1. an isolated pair of neutral Sn and Sb atoms, lowest electronic state found, positive if the Sb end is positive: scalar-relativistic r²SCAN dipole moment at R = 1.4 Å -0.01 D, dipole moment at R = 1.5 Å -0.12 D, dipole moment at R = 1.6 Å -0.24 D, dipole moment at R = 1.8 Å -0.48 D, dipole moment at R = 2 Å -0.72 D, dipole moment at R = 2.2 Å -0.97 D
2. gaseous Al(N(CH3)2)2(hfac), hfac: hexafluoroacetylacetonate: PBE0-D3(BJ) molecular dipole moment 1.03 D, HOMO energy (E_HOMO) -5.92 eV, calculated HOMO–LUMO energy gap 2.52 eV, vibrational energy at 0 K 611.7 kJ mol⁻¹, standard molar entropy at 298 K 650 J/(mol K)
3. Ta–W pair (neutral atoms, isolated), for the lowest state found, signed by the polarity of the tungsten end: scalar-relativistic r²SCAN dipole moment at R = 1.6 Å -0.69 D, dipole moment at R = 1.8 Å -0.49 D, dipole moment at R = 2 Å -0.59 D
4. C–In pair (neutral atoms, isolated), for the lowest state found, signed by the polarity of the indium end: scalar-relativistic r²SCAN dipole moment at R = 1.6 Å 2.73 D, dipole moment at R = 1.8 Å 1.34 D, dipole moment at R = 2 Å 1.87 D
5. gaseous Ru(C2Me2)(CO)4, name: (2-butyne)tetracarbonylruthenium: ωB97M-V without VV10//ωB97X-D3(BJ) dipole moment μ 1.86 D
6. gaseous BH2N(CH3)2: PBE0-D3(BJ) molecular dipole moment 1.97 D, HOMO energy (E_HOMO) -7.44 eV, calculated HOMO–LUMO energy gap 7.25 eV, vibrational energy at 0 K 275.4 kJ mol⁻¹, standard molar entropy at 298 K 289 J/(mol K)
7. gaseous WOF4(NCMe), NCMe: acetonitrile: PBE0-D3(BJ) μ 8.05 D, E(HOMO) -10.38 eV, calculated HOMO-LUMO energy gap 7.57 eV, zero-point vibrational correction 157.2 kJ mol⁻¹, standard molar entropy at 298 K 461 J/(mol K), calculated harmonic wavenumber of the strongest IR absorption band 675 cm^-1
8. gaseous MoCl2(PMe3), name: dichloro(trimethylphosphine)molybdenum: ωB97M-V without VV10//ωB97X-D3(BJ) dipole moment μ 5.57 D
9. gaseous CuCl(vtms), name: chloro(vinyltrimethylsilane)copper: ωB97M-V without VV10//ωB97X-D3(BJ) dipole moment μ 6.24 D
10. Se–Lu pair (neutral atoms, isolated), for the lowest state found, signed by the polarity of the lutetium end: scalar-relativistic r²SCAN dipole moment at R = 1.4 Å -0.48 D, dipole moment at R = 1.5 Å 0.51 D, dipole moment at R = 1.6 Å 1.88 D, dipole moment at R = 1.8 Å 3.66 D, dipole moment at R = 2 Å 4.77 D, dipole moment at R = 2.2 Å 5.69 D
11. gaseous Rh(SiH3)(CO)2: ωB97X-D3(BJ) μ 2.26 D
12. gaseous Zn(NEtMe)2: PBE0-D3(BJ) μ 0.23 D, E(HOMO) -5.64 eV, calculated HOMO-LUMO energy gap 5.38 eV, zero-point vibrational correction 575.3 kJ mol⁻¹, standard molar entropy at 298 K 479 J/(mol K), calculated harmonic wavenumber of the strongest IR absorption band 2951 cm^-1